{"formula": "hydroxylated monoclinic ZrO₂(1̄11) surface (4.5 bridging OH/nm²)", "case": "Zr atom (in C9H17N2Zr; bonded to 2 N and 5 C, and to 2 O of the surface) of the adsorbed product of the step O-H* + ZrCp(NMe2)3 → O-Zr(C5H5)(NMe2)2* + HNMe2, adsorbate coverage of 0.75 per nm²", "xc": "r2SCAN+rVV10", "remark": "the product may have lower forms", "height above the adsorbate-free surface's top heavy atom [Å]": 1.3}
{"formula": "hydroxylated (1̄11) face of monoclinic-phase HfO₂ bearing 2.3 terminal and 2.3 bridging OH groups per square nanometer", "case": "Cl atom (in Cl5Si2; bonded to Si; Cl-Si 2.04 Å; one of 2 alike) of reacted Si2Cl6 (split into Cl5Si2 (on Hf and O) and Cl (on Hf)), adsorbate coverage of 0.76 per nm²", "xc": "r2SCAN+rVV10", "remark": "other products may be lower", "height above the adsorbate-free surface's top heavy atom [Å]": 1.7}
{"formula": "clean (0001)-oriented α-Al₂O₃ surface", "case": "Cl atom (in Cl5Si2; bonded to Si, and to Al of the surface; Cl-Si 2.39 Å, Cl-surface Al 2.39 Å) of reacted Si2Cl6 (split into Cl5Si2 (on Al and O) and Cl (on Al)), adsorbate coverage of 0.73 per nm²", "xc": "r2SCAN+rVV10", "remark": "other products may be lower", "height above the adsorbate-free surface's top heavy atom [Å]": 2.2}
{"formula": "silicon (100) surface in the 2×1 reconstruction with one chlorine atom bonded to each dimer atom", "case": "N atom (in C2H6N; bonded to 2 C, and to Si of the surface; N-C 1.46 Å, N-surface Si 1.71 Å) of reacted Sn(NMe2)4 (split into C4H12Cl2N2Sn (with Cl2 from the slab, with no bond to the surface) and 2 × C2H6N (on Si)), adsorbate coverage of 0.85 per nm²", "xc": "r2SCAN+rVV10", "remark": "other products may be lower", "height above the adsorbate-free surface's top heavy atom [Å]": -0.2}
{"formula": "adsorbate-free Ir (111) facet", "case": "Cl atom (bonded to Mo, and to Ir of the surface; Cl-Mo 2.72 Å, Cl-surface Ir 2.38 Å) of intact adsorbed MoO2Cl2, adsorbate coverage of 0.98 per nm²", "xc": "r2SCAN+rVV10", "remark": "partly dissociated, with a bond stretched by over 18%; at best metastable, as a reacted form is lower", "height above the adsorbate-free surface's top heavy atom [Å]": 2.4}
{"formula": "clean RuAl(110) slab", "case": "Pt atom (bonded to 3 C, and to 2 Al and 2 Ru of the surface) of intact adsorbed Pt(MeCp)Me3, adsorbate coverage of 1.00 per nm²", "xc": "r2SCAN+rVV10", "remark": "partly dissociated, with a bond stretched by over 18%; at best metastable, as a reacted form is lower", "height above the adsorbate-free surface's top heavy atom [Å]": 2.0}
{"formula": "clean TiN(100) slab", "case": "O atom (bonded to C, and to Ti of the surface; O-C 1.23 Å, O-surface Ti 2.13 Å) of intact adsorbed tricarbonyl(1,3-cyclohexadiene)ruthenium, adsorbate coverage of 0.86 per nm²", "xc": "r2SCAN+rVV10", "height above the adsorbate-free surface's top heavy atom [Å]": 2.0}
{"formula": "pristine am-InGaZnO₄ surface", "case": "F atom (bonded to Ga of the surface; F-surface Ga 1.74 Å) of reacted XeF2 (split into Xe (on Zn) and 2 × F (on Ga)), adsorbate coverage of 0.86 per nm²", "xc": "r2SCAN+rVV10", "remark": "one small patch, and a learned potential made the glass; other products may be lower", "height above the adsorbate-free surface's top heavy atom [Å]": 0.3}
{"formula": "adsorbate-free Ru (0001) facet", "case": "F atom (bonded to C; F-C 1.35 Å; one of 2 alike) of intact adsorbed hexafluorobutadiene, adsorbate coverage of 0.99 per nm²", "xc": "r2SCAN+rVV10", "height above the adsorbate-free surface's top heavy atom [Å]": 2.7}
{"formula": "adsorbate-free Cu (111) facet", "case": "F atom (bonded to Ta; F-Ta 1.88 Å; one of 4 alike) of intact adsorbed TaF5, adsorbate coverage of 1.14 per nm²", "xc": "r2SCAN+rVV10", "height above the adsorbate-free surface's top heavy atom [Å]": 2.7}
{"formula": "clean CoSi₂(111) surface with Si–Co–Si trilayer termination", "case": "Mo atom (in Cl3Mo; bonded to 3 Cl, and to 4 Si and 3 Co of the surface) of reacted MoCl5 (split into Cl3Mo (on Co and Si), Cl (on Co and Si) and Cl (on Si)), adsorbate coverage of 0.91 per nm²", "xc": "r2SCAN+rVV10", "remark": "other products may be lower", "height above the adsorbate-free surface's top heavy atom [Å]": 0.9}
{"formula": "amorphous Si3N4 with 4.3 NH2 and 4.3 NH per nm²", "case": "C atom (in C4F5; bonded to 2 C and F; C-C 1.35 to 1.43 Å, C-F 1.36 Å) of reacted hexafluorobutadiene (split into C4F5 (on N) and F (on Si)), coverage 0.86 per nm²", "xc": "r2SCAN+rVV10", "remark": "one small patch, and a learned potential made the glass; the surface is metastable, as it has a lower form; other products may be lower", "height above the adsorbate-free surface's top heavy atom [Å]": 1.6}